- ordered Hg0.8Zn0.2S (I-4m2), -0.5% uniaxial strain along [100]: PET-OMAD-S (machine-learned potential) lowest optical phonon at the zone centre (negative if imaginary) 14.58 cm⁻¹
- Ta5W (P4/mmm): EAM (force field) lowest optical phonon at the zone centre (negative if imaginary) 73.75 cm⁻¹
- In2Al5As4P3 (R3m), -1% biaxial strain in the (0001) plane: r2SCAN meta-GGA lowest optical phonon at the zone centre (negative if imaginary) 35.05 cm⁻¹, mean electronic relative permittivity 8.450, long-wavelength refractive index (mean over directions) 2.907
- PdZn2 (P-3m1): vdW-DF3-opt2 lowest optical phonon at the zone centre (negative if imaginary) 92.83 cm⁻¹
- MgHgZn2Te4 (P3m1), -3% biaxial strain in the (0001) plane, other dimensions held: PET-OMat-S (machine-learned potential) lowest optical phonon at the zone centre (negative if imaginary) 23.14 cm⁻¹
- Mg2HgO3 (Pmmm): DFT (PBEsol) lowest optical phonon at the zone centre (negative if imaginary) -47.05 cm⁻¹
- CrB-type tantalum monoboride, +1.5% shear strain between [100] and [010]: MACE-MPA-0 (machine-learned potential) lowest optical phonon at the zone centre (negative if imaginary) 162.1 cm⁻¹
- TiWNbC3 (P3m1): SevenNet-l3i5 (machine-learned potential) lowest optical phonon at the zone centre (negative if imaginary) 110.8 cm⁻¹
- Li4AgAu3S4 (C2/m): HSE06 hybrid DFT lowest optical phonon at the zone centre (negative if imaginary) 28.44 cm⁻¹
- HfTaSi (Ima2), on the lattice of HfZrSi: r2SCAN meta-GGA lowest optical phonon at the zone centre (negative if imaginary) 90.99 cm⁻¹
- Ba2Cu2STeSe (Cm), +2% biaxial strain in the (001) plane: r2SCAN meta-GGA lowest optical phonon at the zone centre (negative if imaginary) 28.77 cm⁻¹
- TaPt8 (I4/mmm), +1.6% uniaxial strain along [100]: r2SCAN meta-GGA lowest optical phonon at the zone centre (negative if imaginary) 79.01 cm⁻¹
- HfFe5 (F-43m), +3.6% uniaxial strain along [110]: PET-OMat-S (machine-learned potential) lowest optical phonon at the zone centre (negative if imaginary) 127.7 cm⁻¹
- scheelite-type strontium molybdate(VI), +4.5% biaxial strain in the (100) plane: r2SCAN meta-GGA lowest optical phonon at the zone centre (negative if imaginary) 89.80 cm⁻¹, mean electronic relative permittivity 3.345, long-wavelength refractive index (mean over directions) 1.829 [lab value: unstrained SrMoO4 (scheelite, I41/a): refractive index = 1.94 (single crystal)]
- Ga2SSe2 (Cm): DFT (PBEsol) lowest optical phonon at the zone centre (negative if imaginary) 43.66 cm⁻¹
- CuPtF6 (R-3): r2SCAN meta-GGA lowest optical phonon at the zone centre (negative if imaginary) -1117 cm⁻¹